Q: What does LDA give for rhombohedral Sc<sub>3</sub>Bi<sub>2</sub>AgSe<sub>8</sub> (R3m)?
A: The calculated band gap is 1.14 eV.

Task: estimate the PET-MAD-S 1.6 (machine-learned potential) result for orthorhombic SnGe<sub>3</sub>Si<sub>6</sub> (Imm2) (+3% biaxial strain parallel to (100)) (remark: without LO-TO splitting).
Answer: highest optical phonon frequency at Γ 465 cm^-1

Q: What does PBEsol give for cubic K<sub>2</sub>PdH<sub>6</sub> (Fm-3m) (remark: without LO-TO splitting)?
A: The highest optical phonon frequency at Γ is 1955 cm^-1.

Task: estimate the PBEsol result for Ag2CdTiS2Te2 (Fmm2).
Answer: volume per atom 26.3 Å³/atom